Calculated properties

When Cs2PtAs2 (space group Cmcm) is calculated with PBE, the crystal density is 5.70 g cm⁻³ and the cohesion energy is 3.10 eV atom⁻¹. When Pb3Cr2O8 (space group C2/c) is calculated with r2SCAN+U, the crystal density is 7.13 g cm⁻³ and the decomposition energy ΔE_d (compound minus competing phases) is 82 meV/atom.